Simulation summary

Compound  Symmetry  Theory  Remark  Mixing enthalpy with respect to Cmc21 Sr2CdAs2 and Cmc21 Sr2HgAs2 [meV per atom]
Sr4CdHgAs4  Cm, No. 8  r²SCAN+D4+SOC  doubtful: it includes the strain energy of another functional's geometry  0.122